At the HSE03 level, tetragonal Pd2CaSiP (I4mm) (uniaxial [100] strain of +1%) shows a theoretical band gap Eg of 0.00 eV. According to M06-SX, cubic Ag-Pd-Sn compound AgPdSn (F-43m) (using the AgAuSn cell parameters) has a theoretical band gap Eg of 0.00 eV. At the HSE12s level, trigonal Ta-Nb compound Ta4Nb5 (P-3m1) shows a theoretical band gap Eg of 0.00 eV. According to HISS, tetragonal Co2CaAsP (I4mm) has a theoretical band gap Eg of 0.00 eV.